Computed values

compound; symmetry; system; theory; remark; isotropic ¹¹⁹Sn hyperfine coupling constant A_iso [MHz]; anisotropic ¹¹⁹Sn hyperfine coupling constant b (A∥ = a + 2b) [MHz]
rutile SnO2; P42/mnm; Al on Sn's site next to Al on Sn's site, charge 0, spin 1, about C1 symmetry, nucleus: Sn with 6 O at 2.06 to 2.10 Å, 3.54 Å from the atom with the most spin; DD-PBE0 on HSE06 geometries; the isotropic part lacks core polarization; 14.8; -0.41